Simulation summary

rev-vdW-DF2 gives the band of the antisymmetric Si-C stretch of CH3 bonded to Si (mixed with the rock of CH3 bonded to Si; 2 modes per cell) at the reacting site after the step Si-H* + SiMe3(NMe2) → Si-SiMe3* + HNMe2 on (2×1)-reconstructed Si(100) surface with each dimer atom capped by a single H (lateral cell size 1.2 nm²) (remark: the product may have lower forms) an intensity-weighted band center in the harmonic approximation of 676 cm⁻¹.
transition-state theory on HSE06-D3(BJ)//r2SCAN+rVV10 predicts that the reaction C2H5* + H* → C2H6(g) (recombinative desorption) at two bonded surface atoms (Ga-C2H5 and P-H) on otherwise clean GaP(110) (1.25 nm² cell) (remark: r2SCAN+rVV10 missed its lab check on barriers; a higher saddle may lie on the way) has a log₁₀ k at 400 °C (barrier crossing, k in s⁻¹) of -0.7, a log₁₀ k at 550 °C (barrier crossing, k in s⁻¹) of 1.8 and a log₁₀ k at 700 °C (barrier crossing, k in s⁻¹) of 3.4.
HSE gives niobium replacing zirconium neighboring a fluorine interstitial in monoclinic ZrO2 (charge -2, spin 1, about C1 symmetry, nucleus: F with 3 Zr at 2.20 to 2.40 Å and 5 O at 2.30 to 2.53 Å, part of the defect, 3.28 Å from the atom with the most spin) a net spin within the atom's Voronoi cell of 0.007 electrons and a p-orbital spin population in the atom's PAW sphere of 0.001 electrons.
HSE06 on r2SCAN geometries gives an O atom (bonded to 2 In and 2 Zn; to 2 In and 1 Zn without the defect; 3.00 Å from the defect) at an O vacancy holding two H (charge +2; as one H on metal and a hydroxyl; the missing O was bonded to 1 In, 1 Ga and 1 Zn; nearest metals Ga at 1.7 Å, In at 2.3 Å, Zn at 2.4 Å, In at 3.3 Å and Zn at 3.4 Å) in amorphous mixed oxide of indium, gallium and zinc in the atomic proportions 2:1:2 (remark: such values missed their lab check; a learned potential made the glass; the sign means little, as η is near 1) a ¹⁷O quadrupolar coupling constant C_Q of -2.15 MHz.
harmonic transition-state theory on rev-vdW-DF2 gives SiH3Cl* → SiH2Cl* + H* on Cl-precovered, Si-terminated TaSi2(10-12) (9.2 Cl/nm²) (simulation cell of 1.53 nm² in the surface plane) (remark: this method missed its lab check on clean surfaces' barriers; the surface itself rearranges; the layer rearranges into a lower form than its reference; the layer has a lower arrangement that the search missed; the barrier may be too high, as the path starts above the reactants' lowest state; counts from the reactant's rearranged layer; the top may be too high, as its layer is in a higher form than the reactant's; may include a further rebuilding of the surface; the layer is metastable) a log10(kf/s⁻¹) at 200 °C of -5.1, a log10(kf/s⁻¹) at 300 °C of -2.2 and a log10(kf/s⁻¹) at 400 °C of -0.2.
GGA-PBEsol gives the Ruddlesden-Popper form of Sr4Sn3O10 (P21/c structure at its equilibrium lattice parameters) (remark: not checked against measurements; the Ruddlesden-Popper cell can't hold tilts that may lower it) an ω_min of the optical phonons at Γ (34-atom cell, nonanalytic term excluded) of 66 cm⁻¹ and a max. optical phonon freq. at Γ (34-atom cell, no NAC) of 715 cm⁻¹.
rev-vdW-DF2//r2SCAN+rVV10 predicts that the etch step (*O)2SiF2 + CF3(g) → (*O)SiF2• + *OCF3 (CF3• breaking the Si-O back bond, from the O side; once the site has reacted with 1 HF) on amorphous SiO2 with 4.1 F per nm² (at a site where one Si atom starts bonded to F at 1.56, F at 1.57, O at 1.60, O at 1.60 Å, 1.45 nm² cell) (remark: r2SCAN+rVV10 missed its lab check on barriers; a structure isn't fully relaxed; one patch of a glass that a learned potential made; one site of one small amorphous model; semilocal DFT tends to lower or remove radicals' barriers; the surface is metastable, as it has a lower form) has a saddle-point energy relative to the separated reactants of 3.03 eV.
HSE06 on r2SCAN geometries predicts that a Zn atom (bonded to 4 O; 3.87 Å from the defect) at an O vacancy (charge +2; the missing O was bonded to 2 In and 2 Zn; nearest metals Zn at 2.2 Å, Zn at 2.2 Å, Ga at 2.7 Å, In at 2.8 Å and In at 2.9 Å) in amorphous mixed oxide of indium, gallium and zinc in the atomic proportions 1:1:4 (remark: such values missed their lab check; a learned potential made the glass) has a nuclear quadrupole coupling constant C_Q of ⁶⁷Zn of 19.0 MHz.
CCSD(T) with measured sublimation enthalpies gives the overall reaction WCl5(g) + (5/2) CH3CH(CH3)OH(g) = W(s) + (5/2) CH3C(CH3)O(g) + 5 HCl(g) an enthalpy of reaction at 298 K of 1.42 eV.
r²SCAN predicts that a Ga atom (bonded to 6 O at 1.85 to 2.13 Å) in amorphous InGaO_x (In/Ga = 2/1) (quenched, defect-free, sample ID 3) (remark: such values missed their lab check; a learned potential made the glass) has a ⁷¹Ga C_Q of -13.0 MHz and an EFG tensor asymmetry of 0.89.
rev-vdW-DF2 predicts that an ordered monolayer of the phosphonic acid C11H25O3P (R-PO(OH)2 → RPO3H* + ½ H2, R = undecyl) on clean Ag(111) (molecular coverage 3.97 nm⁻², 2 per periodic cell) (remark: not checked against measurements) has a monolayer formation energy per molecule from the uncoated substrate and the vapor (negative values favorable) of -1.95 eV, a monolayer formation energy per unit area from the uncoated surface and the gas (negative if favourable) of -7.8 eV/nm² and a work function of the surface without the monolayer of 4.80 eV.
harmonic transition-state theory on r2SCAN+rVV10//rev-vdW-DF2 predicts that the reaction Ru(EtCp)2* + O* → Ru(cyclo[C(CH2CH3)CCHCHCH])(EtCp)* + OH* on Ru(10-15) precovered with 5.9 O per nm² (simulation cell of 1.69 nm² in the surface plane) (remark: the same calculation in rev-vdW-DF2 missed its lab check on clean surfaces' barriers; the layer rearranges into a higher form than its reference, and a lower one may exist; an adsorbate's ring lies on the surface, and has nearly left its metal; an adsorbed state may be short-lived; the search may have missed a lower arrangement of the layer; may be too fast, as any rise to the separated fragments isn't counted) has a log10 of the forward rate constant in s⁻¹ at 200 °C, per site at unit coverages of -2.4, a log10 of the forward rate constant in s⁻¹ at 300 °C, per site at unit coverages of 0.2 and a log10 of the forward rate constant in s⁻¹ at 400 °C, per site at unit coverages of 2.0.
RPBE//rev-vdW-DF2 predicts that the reaction Al(CH3CH(CH2)CH3)F2* → AlF2* + CH3CH(CH2)CH3* on Al-terminated D023-ZrAl3(110) has an activation barrier relative to the adsorbed reactant of 0.56 eV and an Ea,app (from the gas-phase reactant) of -0.70 eV.
r²SCAN gives AlP (space group F-43m) (in shear on (111) along [11-2], other stresses relaxed) a small-strain shear modulus of 42 GPa.
r2SCAN on HSE06 geometries gives yttrium replacing aluminum neighboring a nitrogen vacancy defect in wurtzite AlN (charge -2, spin 1/2, about Cs symmetry, nucleus: Y with 4 N at 2.22 to 2.90 Å, part of the defect and with the most spin) (remark: hardly checked against measurements for such a metal; the orbital term is left out, and may be large; the isotropic part lacks core polarization) an isotropic part of the ⁸⁹Y hyperfine tensor of -27.3 MHz and an A_dip(⁸⁹Y) (A∥ = A_iso + 2A_dip) of -12.3 MHz.
RPBE ΔSCF on r2SCAN+rVV10 geometries predicts that a surface Al atom (bonded to 6 Ni and 2 Al, and to Cl of the adsorbate; 0.1 Å above the adsorbate-free surface's top heavy atom; one of 4 alike) beside intact adsorbed NbCl5 on bare NiAl(110) surface (θ = 1.08 nm⁻²) (remark: its lab check passed, but had no case like this; its calibration, in a metal, may not carry over) has an Al 2p3/2 binding energy (referenced to the Fermi level, calibrated to one measured line) of 72.86 eV.
PBEsol at r2SCAN's lattice gives sulfur replacing oxygen in B4 ZnO (trigonal C_3v center, charge q = 0) an average S–Zn bond length over 4 bonds to the defect S of 2.237 angstrom.
HSE predicts that Fe on Zr's site in PbZrO3 (space group Pbam) (remark: a charge may not be stable; a further charge may be stable; the carriers may be the host's own; this method missed its lab check) has a highest thermodynamically stable charge state of 4 e.
r2SCAN+rVV10 predicts that the removal of one surface atom as InCl3(g) on initially bare a-InGaZnO4 after replacement of 7.7 O/nm² with Cl (2 Cl per O replaced) (lateral cell area of 1.16 nm²) (remark: not checked against measurements; a rebuilt layer, which a real surface needn't reach; an upper bound; one patch of a glass that a learned potential made) has an E_removal (easiest site found, any ligands from the surface) of 1.94 eV.
ωB97M-V/SMD//B3LYP-D4 with 12 explicit outer waters predicts that the complexation reaction [Cu(C5H7O2)(H2O)] + C5H7O2⁻ → [Cu(C5H7O2)2]⁻ + H2O in water (ligand, in any protonation state: acetylacetonate) (remark: this method missed its lab check; the method's mean absolute error on like measurements is 2.5 log units) has a log10 of the association constant at 25 °C of 4.0 and a standard Gibbs free energy change for the reaction at 25 °C of -23.0 kJ mol⁻¹.
r2SCAN on HSE06 geometries gives magnesium replacing gallium neighboring nitrogen replacing oxygen in β-Ga2O3 (charge +3, spin 1/2, on the O site with 3 Ga at a mean 1.91 Å and the Ga site with 6 O at a mean 2.00 Å, about C1 symmetry, nucleus: Ga with 3 O at 1.78 to 1.81 Å and 1 N at 2.17 Å, 2.17 Å from the atom with the most spin) a ⁶⁹Ga nuclear quadrupole coupling eQV_zz/h of 69.0 MHz and a net spin within the atom's Voronoi cell of 0.000 electrons.
DD-PBE0 on HSE06 geometries predicts that molybdenum replacing tin in rutile SnO2 (space group P4_2/mnm, No. 136) (charge 0, spin 1, about C2h symmetry, nucleus: Mo with 6 O at 2.01 to 2.06 Å, part of the defect and with the most spin) (remark: not checked against measurements) has an eQV_zz/h for ⁹⁵Mo of 9.15 MHz.
r2SCAN+rVV10 gives a loss peak (mostly the O-H stretch of weakly hydrogen-bonded OH bonded to three La) in the infrared difference spectrum (after less before, reacting groups only, field normal to the surface, 20 cm-1 line width) of the step O-H* + HfCl4 → O-HfCl3* + HCl on hydroxylated hexagonal La2O3(0001) surface with 10.0 OH/nm² (lateral cell size 1.2 nm²) (remark: not checked against measurements; one of several forms of this termination; the product may have lower forms) an IR band strength lost per cell, taken as that of one line with the same peak amplitude of 6.1 km/mol.
r2SCAN + T-matrix predicts that an aluminum interstitial in alpha-Ge (defect charge of +1) (remark: not checked against measurements) has a f_res,min from the phonon scattering phase shifts, sharp or broad resonance of 4.2 THz.